Task: estimate the r²SCAN+D3(BJ) result for Ga3In3SSe5 in No. 8.
Answer: CBM effective mass 0.16 m_e

Q: What does r²SCAN+rVV10 give for Va_O⁰ (site 3 of 4) in VMnMgP2O8F2 in No. 2 (30 atoms/cell)?
A: The net spin magnetisation per cell is 12 μ_B and the maximum spin magnetic moment on a single atom is 3.903 μ_B.

Task: estimate the r²SCAN+SOC result for Zn12Ag3Ti in No. 123.
Answer: average DOS within approximately ±0.4 eV of the Fermi level 0.275 states/eV per atom

Q: What does r²SCAN+rVV10 give for the (110) surface of Ba5AuAg4 in P4/mmm (8.5 Å film)?
A: The computed energy band gap is 0.00 eV.

Q: What does PBEsol+DMFT give for PtNiTa2Si2 in No. 115?
A: The largest persistent d-electron local moment in the paramagnet is 0.059 μ_B, the largest unscreened (instantaneous) d-shell local moment is 1.038 μ_B and the mass enhancement m*/m is 1.031.

Q: What does HSE give for the (11-20) surface of Li2BaCaP2 in P-3m1 (6.6 Å film)?
A: The computed minimum direct energy gap is 1.459 eV.

Task: estimate the r²SCAN+D3(BJ) result for a neutral Ga vacancy (site 1 of 6) in Ga6P3As2Sb in Pm (24-atom cell, from the pure elements) (remark: doubtful).
Answer: formation energy 4.04 eV

Q: What does PBEsol+D3 give for the ordered Rb0.5Li0.5Br (100) surface in No. 71 (8.5 Å slab)?
A: The computed minimum direct energy gap is 3.992 eV.